Computed values

Calculations on a two-dimensional crystal of lithium hydroxide (LiOH) (P4/nmm) (2 layers) with r2SCAN+D3(BJ) yield a height between the outermost atoms of 7.766 Å and a mean spacing of the layers of 4.161 Å.
Calculations on a two-dimensional crystal of ordered Hf0.5Ti0.5S2 (P2/m) (3 layers) with PBE+D3(BJ) yield a height between the outermost atoms of 14.24 Å and a mean spacing of the layers of 5.657 Å.
With GGA-PBEsol, we obtain for a neutral missing Se atom in a sheet of gallium selenide (GaSe) (under +2% of biaxial strain in its plane, 36-atom cell) a height between the outermost atoms of 4.977 Å, a mean outward shift of the defect site's first shell of neighbours of -0.261 Å and a largest shift of a host atom of 0.306 Å.
With GGA-PBEsol, we obtain for a neutral Ge vacancy (5-fold site) in a sheet of Ge2SSe (36-atom cell) a height between the outermost atoms of 2.655 Å, a mean outward shift of the defect site's first shell of neighbours of 0.045 Å and a largest shift of a host atom of 0.157 Å.